Calculated properties

Formula & Symmetry & Theory & E_form [eV atom⁻¹] \\
\hline
NbRb5S4Cl2 & Amm2 & r²SCAN+rVV10 & -1.68 \\
ZnPt12Mg3 & P4/mmm & r2SCAN & -0.56 \\
RaBOF3 & P2_1/c & r2SCAN & -3.52 \\
Sc4Ag2InAl & R-3m & r2SCAN & -0.40 \\
PaGa2CsBr8 & P-1 & r²SCAN+rVV10 & -1.31 \\
C17H11N5O2 & P-1 & r²SCAN+rVV10 & 0.05 \\
Pd3ScCa2 & P4/mmm & r2SCAN & -0.75 \\
LaSc2Ag & P4/mmm & r2SCAN & -0.09 \\
NpTl2NaCl6 & C2/m & r²SCAN+rVV10 & -1.89 \\
ScNb3P6O24 & R3 & r2SCAN & -2.71 \\
CaBaAsF & P4/nmm & r²SCAN+rVV10 & -2.40 \\
Al2ZnMgSr & Imm2 & r2SCAN & -0.24 \\